Computed values

| Formula | Case | Theory | Remark | Result |
|---|---|---|---|---|
| O-vacancy defect in an a-In-Zn-O film composition of In:Zn = 1:2 (atomic) | 156-atom model no. 5 | HISS | a learned potential made the glass; not checked against measurements | thermodynamic (+2/0) level measured downwards from the conduction band minimum, with the site optimized separately for each charge state -0.17 eV |
| interstitial molecular O2 in amorphous In-Ga-Zn-O with In:Ga:Zn of 2:1:2 | next to a void, where at charge 0 it settles as molecular O2 in the triplet state, both O atoms lacking bonds to metal cations | hybrid DFT (HSE06) | a learned potential made the glass; not checked against measurements, and a related check on crystals missed; one site in one model | (−/2−) level's depth below the conduction band minimum 1.03 eV |
| O interstitial in amorphous In-Ga-Zn-O (In:Ga:Zn = 3:2:1) | at a site where it rests at charge 0 as a peroxide ion, with O bonded to Ga at 1.89 Å, Ga at 2.06 Å, and O bonded to Ga at 2.08 Å, In at 2.15 Å, In at 2.34 Å | hybrid DFT (HSE06) | a learned potential made the glass; not checked against measurements, and a related check on crystals missed; the RPA puts such levels lower in energy; one site in one model | (0/2−) level's depth below the conduction band minimum 0.90 eV |
| H interstitial in amorphous In-Ga-Sn-O (In:Ga:Sn = 4:1:1) | mean of the samples | HSE06 (relaxed in HSE06) | a learned potential made the glass; not checked against measurements; the RPA puts such levels lower in energy; some of its traps are shallow in r2SCAN, and may ionise in a larger cell | thermodynamic (+1/-1) level measured downwards from the conduction band minimum, with the site optimized separately for each charge state -0.78 eV |
| oxygen interstitial defect in a-Ga-Zn-O, Ga/Zn = 1/1 | site stable as a peroxide at charge 0, O coordinated by Ga (1.92 Å) and Ga (1.93 Å), its partner O by Zn (2.04 Å) and Zn (2.13 Å) | hybrid DFT (HSE06) | a learned potential made the glass; not checked against measurements, and a related check on crystals missed; the RPA puts such levels lower in energy; one site in one model; may include the glass's own relaxation; includes a lasting rearrangement of the glass | (0/2−) level's depth below the conduction band minimum 1.52 eV |
| O-vacancy defect in an a-In-Nb-O film composition of In:Nb = 5:1 (atomic) | average over 3 sites, each O site surrounded by 1 In + 1 Nb | hybrid DFT (HSE06) | a learned potential made the glass; not checked against measurements; the RPA puts such levels lower in energy; single trapped electrons weren't searched, and may be lower in hybrids; some of its traps are shallow in r2SCAN, and may ionise in a larger cell; at some sites another trap is over 1 eV lower | (2+/0) level's depth below the conduction band minimum -0.62 eV; (+2/0) charge transition level below the conduction band minimum, after any downhill hop in each charge state -0.88 eV |
| hydrogen interstitial defect in a-Sn-Zn-O, Sn/Zn = 1/2 | 154-atom model no. 1 | hybrid DFT (HSE06) | a learned potential made the glass; not checked against measurements; the RPA puts such levels lower in energy | Ec − E(+1/-1) between the ground-state sites of the two charge states (q = -1: hydride only) -0.79 eV; thermodynamic (+1/-1) level measured downwards from the conduction band minimum, with the site optimized separately for each charge state -0.46 eV |
| sinoite (Si2ON2) | P interstitial | r2SCAN with HSE06 band edges | a lower state may be missing; an unsure finite-size correction; the host's gap may be too narrow | (−/3−) level's depth below the conduction band minimum 1.25 eV |
| nitrogen-on-oxygen substitutional defect in amorphous indium-gallium-zinc oxide (In:Ga:Zn molar ratio of 5:1:3) | O site, originally CN = 3 with r(O–Zn) = 1.91, 1.99 Å and r(O–In) = 2.25 Å | DFT (r2SCAN) | a learned potential made the glass; not checked against measurements, and a related check on crystals missed; a single hole may be bound too weakly; one site in one model | (+/0) level's depth below the conduction band minimum 0.06 eV; (+/0) level relative to the valence band maximum 0.78 eV |
| O-vacancy defect in a-In-W-Zn-O of metal composition In:W:Zn = 3:1:2 (atomic) | site-averaged value | hybrid DFT (HSE06) | a learned potential made the glass; not checked against measurements; the RPA puts such levels lower in energy; single trapped electrons weren't searched, and may be lower in hybrids; at some sites another trap is over 1 eV lower | ε(+2/0) below the CBM, with both charge states at the same site 0.45 eV |
| nitrogen-on-oxygen substitutional defect in amorphous indium-gallium-zinc oxide (In:Ga:Zn molar ratio of 3:1:2) | O site with Zn–O bonds of 1.93 and 2.22 Å and In–O bonds of 2.17 and 2.26 Å before substitution | DD-PBE0 | a learned potential made the glass; not checked against measurements, and a related check on crystals missed; a single hole may be bound too weakly; one site in one model; includes a lasting rearrangement of the glass | (+/0) level's depth below the conduction band minimum 0.78 eV; (+/0) level relative to the valence band maximum 2.01 eV |
| fluorine-on-oxygen substitutional defect in amorphous indium-gallium-zinc oxide (In:Ga:Zn molar ratio of 1:3:2) | O site, first coordination shell in the undefected structure: 3 Ga at 1.87, 1.87, 1.88 Å | HSE06 (relaxed in HSE06) | a learned potential made the glass; not checked against measurements; one site in one model; one of its charges may have a lower form | (+/−) level's depth below the conduction band minimum -0.66 eV |